| crystal | case | method | remark | result |
|---|---|---|---|---|
| elementary step MoO(NH)(OH)Cl2* → MoO(NH)Cl2* + OH* on the Mo/N termination of β-Mo2N(001) | - | RPBE//rev-vdW-DF2 | - | forward barrier Ea,fwd, referenced to the adsorbed reactant 0.53 eV |
| H loss from MoH2* to give MoH* and H* on the Si-terminated (10-11) facet of hexagonal-phase MoSi2 | - | optB88-vdW//rev-vdW-DF2 | the same calculation in rev-vdW-DF2 missed its lab check; the surface itself rearranges; an adsorbed atom has sunk below the surface; the barrier may be far too high, as the path may not begin at the reactant's lowest pose | forward barrier Ea,fwd, referenced to the adsorbed reactant 0.40 eV |
| reaction Mo(CH2CHCH2)Cp(CO)2* → Mo(cyclo[CCHCHCHCH])(CH2CHCH2)(CO)2* + H* on Mo(110) | - | RPBE//rev-vdW-DF2 | it probably has a faster way to split | forward barrier Ea,fwd, referenced to the adsorbed reactant 1.28 eV; transition-state energy referenced to the vapor-phase reactant -1.05 eV |
| H atom transfer from adsorbed CH3CH2CH2C to the Al-terminated RuAl(100) surface, leaving CH3CH2CHC* | - | rev-vdW-DF2 | this method missed its lab check | forward barrier Ea,fwd, referenced to the adsorbed reactant 0.56 eV |
| reaction Ru(cyclo[C(CH(CH2)(CH3))CHCHC(CH3)CHCH])* → Ru* + cyclo[C(CH(CH2)(CH3))CHCHC(CH3)CHCH]* on Ru(10-15) | - | optB88-vdW//rev-vdW-DF2 | the same calculation in rev-vdW-DF2 missed its lab check; the barrier may be far too high, as the path may not begin at the reactant's lowest pose | forward barrier Ea,fwd, referenced to the adsorbed reactant 1.02 eV |
| the reaction Ti(N(CH3)2)2(NH2)Cl* → Ti(N(CH3)2)2(HCl)(NH)* on N/Ti-terminated TiN(100) | - | optB88-vdW//rev-vdW-DF2 | the same calculation in rev-vdW-DF2 missed its lab check | forward barrier Ea,fwd, referenced to the adsorbed reactant 2.55 eV |
| loss of one H atom from adsorbed W(OH) to the surface, forming WO* and H*, on Si-terminated WSi2(112) in the tetragonal phase | - | rev-vdW-DF2 | this method missed its lab check; the barrier may be too low, as DFT didn't follow the whole path | forward barrier Ea,fwd, referenced to the adsorbed reactant 1.22 eV |
| the reaction PO* → O* + P* on Si-terminated MnP-type RhSi(011) (axes b < a < c) | - | optB88-vdW//rev-vdW-DF2 | the same calculation in rev-vdW-DF2 missed its lab check | forward barrier Ea,fwd, referenced to the adsorbed reactant 1.07 eV |
| the reaction CHC* → CH* + C* on Si-terminated NbSi2(10-12) | - | rev-vdW-DF2 | this method missed its lab check | forward barrier Ea,fwd, referenced to the adsorbed reactant 1.17 eV |
| the reaction SiH2Cl2* → SiHCl2* + H* on Si-terminated IrSi(011) (axes b < a < c) | - | rev-vdW-DF2 | this method missed its lab check | forward barrier Ea,fwd, referenced to the adsorbed reactant 0.04 eV; transition-state energy referenced to the vapor-phase reactant -0.41 eV |
| elementary step Al(N(CH3)2)2Cl* → Al(N(CH3)2)2* + Cl* over the Al-terminated (110) surface of γ-TiAl | - | r2SCAN+rVV10//rev-vdW-DF2 | the same calculation in rev-vdW-DF2 missed its lab check; the slab's lower magnetic state isn't used | forward barrier Ea,fwd, referenced to the adsorbed reactant 0.49 eV; transition-state energy referenced to the vapor-phase reactant -2.55 eV |
| surface step cyclo[CH(SiI2)CHCHCHCH]* → cyclo[CH(SiI)CHCHCHCH]* + I* on the Si-terminated C54-TiSi2(111) surface | - | optB88-vdW//rev-vdW-DF2 | the same calculation in rev-vdW-DF2 missed its lab check | forward barrier Ea,fwd, referenced to the adsorbed reactant 0.10 eV |
| elementary step CH2C(O)CHC(CH2)O* + * → CH2C(CH)O* + CH2CO* on Ni(111) | - | r2SCAN+rVV10//rev-vdW-DF2 | the same calculation in rev-vdW-DF2 missed its lab check | forward barrier Ea,fwd, referenced to the adsorbed reactant 1.24 eV |
| decomposition of surface-bound HCOO to surface-bound HCO and oxygen adatom on Co(0001) | - | rev-vdW-DF2 | this method missed its lab check | forward barrier Ea,fwd, referenced to the adsorbed reactant 0.84 eV |
| elementary step CH3CCH2* → CH3CCH* + H* at the Co/Si-terminated (100) surface of CoSi | - | RPBE//rev-vdW-DF2 | - | forward barrier Ea,fwd, referenced to the adsorbed reactant 1.24 eV |
| the reaction CH3NCH* → CH3N* + CH* on Al-terminated Al3Ti(110) | - | RPBE//rev-vdW-DF2 | - | forward barrier Ea,fwd, referenced to the adsorbed reactant 0.65 eV |
| elementary step CH3CCH* → CH2CCH* + H* at the Al/Ir-terminated (110) surface of IrAl | - | rev-vdW-DF2 | this method missed its lab check | forward barrier Ea,fwd, referenced to the adsorbed reactant 1.10 eV; transition-state energy referenced to the vapor-phase reactant -1.59 eV |
| elementary step SiFCH3* + * → CH3* + SiF* on W(110) | - | r2SCAN+rVV10//rev-vdW-DF2 | the same calculation in rev-vdW-DF2 missed its lab check | forward barrier Ea,fwd, referenced to the adsorbed reactant 0.32 eV |
| decomposition of SiH2Cl* into SiH2* and Cl* over Ni/Si-terminated NiSi(010) (lattice constants ordered b < a < c) | - | rev-vdW-DF2 | this method missed its lab check | forward barrier Ea,fwd, referenced to the adsorbed reactant 0.02 eV |
| elementary step CH3CH2CH3* → CH3CH2CH2* + H* at the Hf/N-terminated (100) surface of HfN | - | optB88-vdW//rev-vdW-DF2 | the same calculation in rev-vdW-DF2 missed its lab check; the program warned about an electronic state | forward barrier Ea,fwd, referenced to the adsorbed reactant 1.27 eV; transition-state energy referenced to the vapor-phase reactant 0.79 eV |
| the reaction SiHF* → SiF* + H* on Si/Ti-terminated Ti5Si3(0001) | - | optB88-vdW//rev-vdW-DF2 | the same calculation in rev-vdW-DF2 missed its lab check; the program warned about an electronic state; the barrier may be too low, as DFT didn't follow the whole path | forward barrier Ea,fwd, referenced to the adsorbed reactant 0.77 eV |
| the reaction Ir(EtCp)(cod)* → Ir(cyclo[C(CHCH3)CHCHCHCH])(cod)* + H* on Ir(111) | cod: 1,5-cyclooctadiene | RPBE//rev-vdW-DF2 | the reactant is unbound in this method, so this means little | forward barrier Ea,fwd, referenced to the adsorbed reactant 1.11 eV |
| cleavage of hydrogen from surface-bound CH3CH2C, with CH3CHC and H both staying adsorbed, on θ-CuAl2(001) terminated by aluminum | - | optB88-vdW//rev-vdW-DF2 | the same calculation in rev-vdW-DF2 missed its lab check; the surface itself rearranges | forward barrier Ea,fwd, referenced to the adsorbed reactant 1.13 eV |
| elementary step Ta(CH3CH(CH2)CH3)Cl4* → Ta(CH3C(CH2)CH3)Cl4* + H* over Al3Ta(110) with Al termination | - | optB88-vdW//rev-vdW-DF2 | the same calculation in rev-vdW-DF2 missed its lab check; the barrier may be too low, as DFT didn't follow the whole path | forward barrier Ea,fwd, referenced to the adsorbed reactant 0.76 eV |